[r2SCAN+U] MnV2O5 in No. 15: maximum atomic magnetic moment μ_max = 4.16 μB, μ_0M = 0.00 T, E(lowest non-FM order) − E(FM) = -34 meV per magnetic atom
[DFT (r2SCAN)] Nb4Ge3 in Pnma: D_calc = 8.34 g/cc, formation energy ΔE_cp relative to the most competing phases = 56 meV per atom, cohesive energy E_c = 5.80 eV atom⁻¹, total DOS at the Fermi energy = 0.62 per eV per atom
[DFT (r2SCAN)] V2GeAs in P21/m, (20-1) surface: workfunction = 4.63 eV
[DFT (r2SCAN)] TaFe4P2 in No. 136, (201) slab: workfunction = 4.43 eV
[r2SCAN+rVV10] AgNi2N4F5 in No. 139: E_form = -1.28 eV atom⁻¹
[DFT (r2SCAN)] Ba2ZnO3 in No. 15: D_calc = 6.17 g/cc, formation energy ΔE_cp relative to the most competing phases = -28 meV per atom, cohesive energy E_c = 4.80 eV atom⁻¹
[DFT (r2SCAN)] Cu3MoO6 in No. 2: maximum atomic magnetic moment μ_max = 0.57 μB, μ_0M = 0.00 T, E(lowest non-FM order) − E(FM) = -37 meV per magnetic atom
[DFT (r2SCAN)] MnHf2TaN5 in Cm: net spin moment = 0.00 μB per atom
[DFT (r2SCAN)] BaWCu2 in No. 166 (remark: the magnetic order is undecided): maximum atomic magnetic moment μ_max = 0.10 μB, μ_0M = 0.04 T, magnitude of the spin polarisation of the Fermi-level density of states = 0.00 %
[DFT (r2SCAN)] Ag2RhHfO5 in No. 2: mean atomic volume = 12.5 A^3/atom
[r2SCAN+rVV10] SrCuAsF7 in P-1: E_form = -2.73 eV atom⁻¹
[r2SCAN+U] Cs3FeI2Br3F in Pc: compression modulus = 11 GPa
[G0W0 from HSE06 with spin-orbit coupling] YIrTe in No. 216, start: HSE06: energy margin of the topological classification (G0W0) = 0.37 eV, E_inv (G0W0, negative for inverted bands) = -0.37 eV, lasting inversion energy from one-shot GW = 0.00 eV
[DFT (r2SCAN)] Ba2Sr2BeO5 in P-1: E_form = -2.87 eV atom⁻¹
[PBEsol+DMFT at 600 K with a fixed double counting] Co2RhPd2 in No. 139, double counting: fixed, kelvin: 600: magnetic-ion contribution to the states at the poorer edge of the DMFT gap (0 if there is no gap or a wide band sets it) = 0.00 %, site-averaged persistent magnetic moment μ_Co in DMFT = 1.50 μB
[evGW0 from r2SCAN] double perovskite LiLa2TaO6: minimum vertical QP gap in eigenvalue-only self-consistent GW with fixed W (evGW0) = 7.14 eV